DFT results

Task: estimate the r²SCAN+rVV10 result for the band of the rock of CH3 bonded to Al (mixed with the rock of CH3 bonded to Ga; the highest in wavenumber of 4 such; one mode per cell) at the reacting site before the step AlMe2* → AlMe* + Me* (earlier: AlMe3 monomer dissociates at its bond to Me) on bare amorphous InGaZnO4 (A_cell = 1.2 nm²) (remark: not checked against measurements; one small patch, and a learned potential made the glass).
Answer: infrared intensity (per cell, field normal to the surface) 3.7 km/mol

Task: estimate the DFT (PBEsol) result for Zn-substituted rocksalt MgO (1 Zn_Mg per 16-f.u. cell) (stress-free, space group Im-3m, pseudocubic axes a ≤ b ≤ c) (remark: the same calculation in PBEsol on the r2SCAN+rVV10 structure missed its lab check).
Answer: optical permittivity along a 3.28, optical permittivity along b 3.28 and optical permittivity along c 3.28

Q: What does r²SCAN+rVV10 give for layered hexagonal (held flat) AlN with Be on 8.33% of the cation sites and Hf on 8.33% of the cation sites (stress-free, one quasi-random Al40Be4Hf4N48 cell)?
A: The volume per cation site is 19.94 Å³ and the c/a ratio is 1.283.

Q: What does r²SCAN+rVV10 give for Sn-doped polar orthorhombic Hf0.5Zr0.5O2 (Pca2₁) with Sn on 6.25% of cation sites (biaxially strained (+2%) (111) film, single Hf15Zr15Sn2O64 SQS, coherent polarization reversal, O-crossing path through Pbcm (cation planes traversed))?
A: The mean travel of the anions relative to the cations is 0.774 Å and the effective charge of an anion over its travel is -2.05 e.

Task: estimate the hybrid DFT (HSE06) result for substitutional Au on the Al site (Au_Al) in corundum (aluminum oxide) (spin-polarized, total moment 1 μB at charge state -1 and 0 μB at charge state -2) (remark: such barriers missed their lab check, and real ones can be far lower).
Answer: classical capture barrier from the configuration-coordinate curves (electron capture at charge -1) 0.88 eV, Marcus capture barrier (electron capture at charge -1) 0.85 eV and Marcus capture barrier (hole capture at charge -2) 0.93 eV

Q: What does LAK + Landauer transport give for Si at the Σ5 (310)[001] symmetric tilt grain boundary in bcc W (interstitial, 3.15 solute atoms/nm²) (remark: the same calculation in r2SCAN missed its lab check on pure metals' clean boundaries; the solute changed the boundary's structure; the functionals differ widely on the added resistance; may not be converged)?
A: The specific resistance added to the clean boundary's is -0.13 fΩ m², the specific resistance is 1.15 fΩ m², the mean electron reflection probability is 46.9 % and the Landauer conductance per area is 0.4070 ×10¹⁵ S/m².

Task: estimate the optB88-vdW//rev-vdW-DF2 result for the surface reaction Mo(HBr)(NH)Br(ads) → Mo(NH)Br(ads) + HBr(ads) on Mo/N-terminated β-Mo2N(001) (remark: the same calculation in rev-vdW-DF2 missed its lab check; the program warned about an electronic state).
Answer: activation barrier from the adsorbed reactant 0.60 eV

Task: estimate the DFT (r2SCAN) result for an O atom (bonded to 3 Ga; 2.78 Å from the defect) at an O vacancy with one H 2.2 Å away (charge -1; as H on metal; the missing O was bonded to 3 Ga; the metals nearest to the vacant site are Ga at 1.5 Å, Ga at 1.6 Å, Ga at 2.2 Å, In at 3.2 Å and Ga at 3.4 Å) in amorphous In-Ga-O with In:Ga = 1:5 (remark: such values missed their lab check; a learned potential made the glass; metals trap two of the electrons, and in HSE06 such forms are almost never as stable as charge +1).
Answer: quadrupole coupling C_Q of ¹⁷O 5.93 MHz and field-gradient asymmetry η 0.36

Q: What does r²SCAN+rVV10 give for the reaction Zr-O + CH3OH → Zr-OCH3 + H-O of one molecule with one Zr-O bond in non-crystalline ZrO2 (FS of the reaction at a single 2.02 Å bond chosen for low ETS, 6 O around the attacked Zr and 3 Zr around the leaving O, its other bonds at 130° and 132° to this one) (remark: a learned potential made the glass; other bonds change too; the attacked bond doesn't fully break)?
A: The Bader charge of the attacked Zr is 2.64 e, the Bader charge of the leaving O is -1.36 e, the Bader charge of the molecule's O is -1.23 e and the Bader charge of the transferred H is 0.63 e.

Q: What does hybrid DFT (HSE06) give for oxygen vacancy (V_O) close to the interface between amorphous Al2O3 and amorphous SiO2 (d_int = 1.2 Å (in a-Al2O3, from interface #1)) (remark: one site in one model; a metastable level; includes a wider rearrangement of the stack; an unsure charge correction; a lower structure may be missing; this method missed its lab check)?
A: The transition level above valence band of amorphous Al2O3 (+2/+1) is 4.40 eV.

Task: estimate the ωB97M-V/SMD//B3LYP-D4 result for Si-N bond breaking by OH⁻(aq) in SiBN modeled as a SiF3-NHBH2 cluster (extra explicit waters: 3, etchant: 1 M, mechanism: associative) (remark: this method missed its lab check; ωB97M-V's Si-N barriers are far below those from measured etch rates).
Answer: Gibbs energy barrier at 25 °C (largest rise from the reactants or any minimum reached first) 98.8 kJ/mol and log10 of the Eyring rate per bond in s⁻¹ (25 °C, 1 mol/L of etchant) -4.5

Task: estimate the DD-PBE0 on HSE06 geometries result for a pair made of substitutional Hf on the In site and an In monovacancy (Hf_In–V_In) in bixbyite indium(III) oxide (Ia-3) (charge -1, spin 1/2, on the In site with 6 O at a mean 2.18 Å and the In site with 6 O at a mean 2.19 Å, about C1 symmetry, nucleus: In with 6 O at 2.12 to 2.22 Å, 2.16 Å from the atom with the most spin) (remark: this charge is never the stable one).
Answer: quadrupole coupling eQVzz/h of ¹¹⁵In -103 MHz and net spin on the atom (in its Voronoi cell) -0.006 electrons

Task: estimate the hybrid DFT (HSE06) result for N on O's site next to interstitial H in HfO2 (Pca21) (charge +1, spin 1/2, on the O site with 3 Hf at a mean 2.10 Å, about C1 symmetry, nucleus: O with 4 Hf at 2.12 to 2.31 Å, 2.56 Å from the atom with the most spin) (remark: this charge is never the stable one; the electron may be partly the host's own).
Answer: principal ¹⁷O hyperfine value (smallest in size) -2.84 MHz, principal ¹⁷O hyperfine value (middle in size) -2.98 MHz, principal ¹⁷O hyperfine value (largest in size) -18.7 MHz and core-polarization part of the isotropic ¹⁷O hyperfine coupling 4.16 MHz

Task: estimate the r²SCAN+rVV10 on rev-vdW-DF2 geometries result for an ordered monolayer of the carboxylic acid C5H10O2 (R-COOH → RCOO* + ½ H2, R = butyl) on Ni(111) (clean surface) (remark: not checked against measurements; a small difference, which magnifies errors).
Answer: reaction energy per added molecule (on going from 3.85 to 4.81 per nm², negative if favourable) -1.4 eV and reaction energy per added molecule (on going from 4.81 to 5.50 per nm², negative if favourable) -1.2 eV

Task: estimate the r²SCAN+rVV10 on r²SCAN geometries result for an added Rh atom in a-Nb2O5 (EF halfway between the valence and conduction band edges) (remark: not checked against measurements; a learned potential made the glass).
Answer: most stable charge state 3 e

Q: What does DFT (r2SCAN) give for Cl diffusion along the Σ17 (530)[001] symmetric tilt grain boundary in bcc Mo (remark: this method missed its lab check)?
A: The migration barrier of the pair of substitutional Cl and a vacancy on Mo sites (along [001]) is 1.74 eV, the migration barrier of the pair of substitutional Cl and a vacancy on Mo sites (along [3-50]) is 1.74 eV, the migration barrier of the Cl interstitial or interstitialcy (along [001]) is 1.32 eV and the migration barrier of the Cl interstitial or interstitialcy (along [3-50]) is 2.32 eV.